First-principles data

| Formula | Space group | Functional | Result |
|---|---|---|---|
| C<sub>15</sub>H<sub>10</sub>Br<sub>4</sub>N<sub>2</sub> | P-1, #2 | r2SCAN+rVV10 | per-atom electron population of the occupied C(2p) states 2.7; occupied C 2p band centre relative to the VBM -5.25 eV; per-atom electron population of the occupied H(1s) states 0.7; occupied H 1s band centre relative to the VBM -5.63 eV; per-atom electron population of the occupied N(2p) states 2.9; occupied N 2p band centre relative to the VBM -6.50 eV |
| K<sub>4</sub>OBrCl | Cmcm, #63 | r2SCAN+rVV10 | ΔE<sub>f</sub> -1.7 eV/atom |
| BaCu2F8 | P-1 | r2SCAN shifted to the HSE06 gap | refractive index at 589 nm in a direction 24° from the a axis 1.68; refractive index n for 589 nm light polarised at 13° to the c axis 1.74; principal refractive index at 589 nm (13° from b) 1.76 |
| FrOsF<sub>6</sub> | R-3, #148 | r²SCAN | energy above the convex hull 0.0 meV atom⁻¹; density 5.85 g/cm^3; ΔH<sub>f</sub> (incl. SOC) -2.411 eV/atom |
| Ca<sub>5</sub>BC<sub>4</sub>Cl<sub>3</sub> | Cmcm, #63 | HSE | calculated minimum direct band gap 1.81 eV; calculated band-gap energy (incl. SOC) 1.43 eV |
| K<sub>6</sub>PbI<sub>8</sub> | Fm-3m, #225 | r2SCAN+rVV10 | occupied I 5p band centre relative to the VBM -0.98 eV |
| Rb2AgSbCl6 | P21/c | r2SCAN+rVV10 | calculated minimum direct band gap 2.61 eV; calculated band-gap energy (incl. SOC) 1.81 eV |
| LaRhZn | Pnma, #62 | r²SCAN | interband imaginary permittivity ε″ at 0.5 eV 78; interband imaginary permittivity ε″ at 0.75 eV 45; interband imaginary permittivity ε″ at 1 eV 33; interband imaginary permittivity ε″ at 1.25 eV 27; interband imaginary permittivity ε″ at 1.5 eV 24; interband imaginary permittivity ε″ at 2 eV 22 |
| YbZn<sub>2</sub>Sb<sub>2</sub> | P-3m1, #164 | r2SCAN+rVV10 | 450 nm reflectance 47 %; 550 nm reflectance 43 %; 633 nm reflectance 39 %; 650 nm reflectance 39 % |
| CsPaIrO<sub>6</sub> | Imma, #74 | HSE | calculated bandgap energy 1.5 eV |
| MnCrTi(PO4)3 | R3c | r2SCAN+U | N<sub>v</sub> at 300 K 3.9e+20 cm^-3; energy separation to the next valence band of the same spin 0.00 eV; absolute VBM↑–VBM↓ separation 0.33 eV |
| Pd<sub>8</sub>Al<sub>2</sub>Se | P4/mmm, #123 | r²SCAN | interband imaginary permittivity ε″ at 3 eV 10; interband imaginary permittivity ε″ at 5 eV 4.7 |
| Rb<sub>2</sub>Mg<sub>2</sub>O<sub>3</sub> | P2<sub>1</sub>/c, #14 | r²SCAN | energy above the convex hull 66 meV atom⁻¹; crystal binding energy relative to isolated atoms 4.01 eV/atom; density 3.95 g/cm^3 |
| tantalum pentachloride | C2/m, #12 | r2SCAN+rVV10 | calculated smallest direct gap including spin–orbit coupling (SOC) 2.99 eV |
| Sr<sub>2</sub>Au<sub>3</sub>Zn<sub>4</sub>Sn | P-4m2, #115 | r²SCAN | unscreened Drude plasma energy 4.76 eV; minimum unscreened plasma energy over polarizations 2.40 eV; lowest volume plasmon energy E<sub>p</sub> 10.98 eV; quasi-static Q<sub>LSPR</sub> (−ε<sub>1</sub>/ε<sub>2</sub>) at 633 nm 0.54; absorptance averaged over the solar spectrum in the opaque limit 30 %; light transmittance τ<sub>v</sub> of a 10 nm layer 23 % |
| Ta<sub>5</sub>N<sub>6</sub> | P6<sub>3</sub>/mcm, #193 | r²SCAN | average Bader charge of Ta 2.06 e; average Bader charge of N -1.71 e |
| Ba2CaAl2Sb4 | C2/m | r2SCAN+rVV10 | calculated bandgap energy 0.1 eV |
| Sc<sub>6</sub>CS<sub>5</sub> | C2/m, #12 | r²SCAN | stiffness coefficient c<sub>46</sub> 16.0 GPa |
| ZrZnIn<sub>2</sub> | P4/mmm, #123 | r²SCAN | Zr-site V<sub>zz</sub> 0.84 ×10²¹ V/m²; Zr-site field-gradient asymmetry parameter 0.00; magnitude of e²qQ/h at the Zr site 3.58 MHz; Zr NQR frequency ν<sub>NQR</sub> (highest line) 1.07 MHz; Zn-site V<sub>zz</sub> 4.80 ×10²¹ V/m²; Zn-site field-gradient asymmetry parameter 0.00 |
| Ir<sub>8</sub>In | I4/mmm, #139 | r²SCAN | ΔE<sub>f</sub> 0.1 eV/atom |
| Rb2MnSnS4 | I-4 | r2SCAN+rVV10 | ΔE<sub>f</sub> -1.1 eV/atom |
| Y6Sb2AsSe3 | C2/m | r2SCAN+rVV10 | real permittivity ε′ at 633 nm 4.7; imaginary part of the relative permittivity at 633 nm 3.6 |
| Ba2MnPoO6 | Fm-3m | r2SCAN+U | per-atom electron population of the occupied Ba(5p) states 5.9; occupied Ba 5p band centre relative to the VBM -11.41 eV; per-atom electron population of the occupied Mn(3d) states 4.8; occupied Mn 3d band centre relative to the VBM -4.20 eV; per-atom electron population of the occupied Po(6p) states 1.6; occupied Po 6p band centre relative to the VBM -5.64 eV |
| PrRuO3 | Pnma | r²SCAN | electron effective mass for density of states calculations 4.3 mₑ; electron effective density of states (Nc) at 300 K 2.3e+20 cm^-3; splitting between the lowest CB and the next like-spin CB 0.00 eV; effective mass of holes 2.5 mₑ; density of states effective mass of holes 8.9 mₑ; N<sub>v</sub> at 300 K 6.6e+20 cm^-3 |